DFT results

Al2GaN3 [P3m1], P3m1 configuration, 33% heteroatomic pairs by PET-OMat-S (machine-learned potential) -> E − E(P63mc ordering) 0.025 meV per atom
AsBrW [P-3m1] by MACE-MPA-0 (machine-learned potential) (remark: doubtful: it includes the strain energy of another functional's geometry) -> E − E(P63mc ordering) -6.901 meV per atom
TiCrAlC [P3m1], P3m1 order with 33% unlike pairs by DFT (PBE) (remark: doubtful: it includes the strain energy of another functional's geometry) -> E − E(P63mc ordering) 9.784 meV per atom
C2SiTi [P3m1], P3m1 configuration, 12% heteroatomic pairs by DFT (r2SCAN) (remark: doubtful: it includes the strain energy of another functional's geometry) -> E − E(P63mc ordering) -54.40 meV per atom